First-principles data

With r2SCAN, we obtain for LaYAgCu in F-43m an atomic volume of 24.3 Å^3/atom.

Calculations on Sb substituting for As in In3AsSSe2 in Pmn21 (1 in 4) with SCAN+rVV10 (remark: doubtful: it includes the strain energy of another functional's geometry) yield a substitutional energy of 0.60 eV.

With WC, we obtain for As5 B4 Ga1 in Imm2 (remark: doubtful: it includes the strain energy of another functional's geometry) an E_form of 0.00 eV atom⁻¹.

Calculations on C2 Hf1 N1 Ti2 in P3m1 with r2SCAN yield a density of states N(E) averaged over approximately EF ± 0.2 eV of 0.205 states/eV per atom.

Calculations on Sn_Co in fluorite-type CoSi2 in Fm-3m (1 in 8) with r2SCAN+rVV10 yield a substitutional energy of 4.08 eV.

With BLYP, we obtain for Ni substituting for Co in FeCoB2 in Amm2 (under +2% of biaxial strain in the (100) plane (on the ordered crystal's own axes), 25% Ni) a density of states N(E) averaged over approximately EF ± 0.4 eV of 0.586 states/eV per atom, a DOS spin polarization near EF of -16.41 %, a net spin magnetization integrated over the cell of 3.145 μB and a maximum site-projected spin moment of 0.966 μB.

Calculations on neutral B_i in P2 Pt2 Sr1 Y1 in P-3m1 (24-atom cell) with vdW-DF-cx yield a density of states N(E) averaged over approximately EF ± 0.4 eV of 0.346 states/eV per atom.

Calculations on K2YScTe8 in P422 with PET-OMat-S (machine-learned potential) yield an atomic volume of 34.0 Å^3/atom.

Calculations on C3 Ge7 Si4 in R3m with HSE06 yield a density of states N(E) averaged over approximately EF ± 0.4 eV of 0.043 states/eV per atom.

With PBEsol, we obtain for Al2 O6 Pb1 Zr1 in P-3m1 an elastic modulus C13 of 141.6 GPa, an elastic modulus C33 of 319.2 GPa, an elastic modulus C44 of 80.00 GPa, a Voigt-Reuss-Hill Poisson ratio ν_VRH of 0.337, a polycrystalline longitudinal elastic wave velocity vl of 6.265 km/s and an aggregate shear-wave velocity VS of 3.105 km/s.

With HSE06, we obtain for Mn_Ta (site 2 of 2) in Ir1 Ta1 in Pmma (1 in 12) a substitutional energy of 0.64 eV.

With PBEsol+DMFT, we obtain for neutral V_La in B1 La1 Mn2 Si2 in P4/mmm (24-atom cell) a largest local d moment surviving at long times in the paramagnet of 0.984 μB and a maximum short-time (τ = 0) d-shell moment of 2.110 μB.